DFT results

We ran DFT-LDA on a neutral arsenic-on-nitrogen antisite defect in GaAlNAs in R3m (supercell of 28 atoms) and found that its N(E) within ~0.4 eV of EF is 0.140 states/eV per atom. When niobium incorporated on the molybdenum sublattice in TaMoS₂Se₂ in P3m1 (1 in every 4 substituted) is calculated with DFT (PBE), the N(E) within ~0.4 eV of EF is 0.469 states/eV per atom. We ran r2SCAN+SOC on TiNbW₂Al₁₂ in Fmmm and found that its N(E) within ~0.4 eV of EF is 0.269 states/eV per atom. When nickel incorporated on the iron sublattice in Cr₃Fe₃Ir₂ in P-6m2 (1 in every 9 substituted) is calculated with r2SCAN+SOC, the N(E) within ~0.4 eV of EF is 0.977 states/eV per atom.